Computed values

Calculations on a surface Mo atom (bonded to H and 10 Mo, and to C of the adsorbate; level with the adsorbate-free surface's top heavy atom) beside intact adsorbed (benzene)(1,3-cyclohexadiene)ruthenium on bare Mo(110) surface (coverage 0.89 per nm²) with PBEsol ΔSCF on r2SCAN+rVV10 geometries (remark: its lab check passed, but had no case like this; partly dissociated, with a bond stretched by over 18%) yield a core-level Mo 3d5/2 binding energy (from the Fermi level, calibrated to one measured line) of 227.78 eV and a core-level Mo 3d5/2 binding-energy shift (relative to the substrate's own line) of -0.12 eV.